At the ensemble Monte Carlo (on r2SCAN's valleys corrected by HSE06) level, rocksalt MgS (bands: hse06, direction: fastest, kelvin: 600, field: 100, length: 50) shows a peak electron drift velocity at 600 K of 1.35 10⁷ cm/s, a field strength at which the electron drift velocity rises to 90% of its maximum (T = 600 K) of 280 kV/cm, an electron drift velocity at 100 kV/cm and 600 K of 0.44 10⁷ cm/s, an ensemble-averaged electron energy at a field of 100 kV/cm and a lattice temperature of 600 K of 0.091 eV, an average electron transit velocity for the first 50 nm traveled in a 100 kV/cm field at 600 K of 0.42 10⁷ cm/s and a Monte Carlo electron mobility along the field at 600 K of 47 cm2/V·s.
At the r2SCAN level, Sc2GaN3 (Cmc21) shows a mean atomic volume of 12.7 Å³ per atom.
At the HSE06+D3 level, Sb2Se2Te (R-3m) shows a total magnetic moment per atom of 0.00 μB per atom.
At the r2SCAN level, K2Ge2TaNbO10 (P-1) shows a calculated energy gap of 3.68 eV.
According to r2SCAN+rVV10, CaMgSn2Sb4 (R-3m) has a bulk modulus K of 51 GPa.
At the r2SCAN level, LiVRhIn (F-43m) shows a total magnetic moment per atom of 0.00 μB per atom.
According to r2SCAN, Co5Te8(01-12) (P-3m1) has a surface energy of 0.47 J m⁻².
At the HSE06 level, Ag3P6Sn5 (I-43m) shows a calculated energy gap of 1.00 eV.